compound & symmetry & theory & result \\
\hline
In$_{4}$GaAs$_{2}$P$_{3}$ & R3m & HISS & theoretical minimum direct band gap 1.097 eV; directionally averaged hole effective mass (harmonic mean) 0.195 m_e \\
BaPb$_{2}$MgO & P4/mmm & WC & density of states within about 0.2 eV of the Fermi energy 0.382 states/eV per atom; isotropic shear modulus μ (Hill approximation) 23.60 GPa; VRH-averaged elastic modulus E 61.14 GPa; elastic modulus C$_{11}$ 89.71 GPa; elastic modulus C$_{12}$ 28.67 GPa; elastic modulus C$_{13}$ 19.60 GPa \\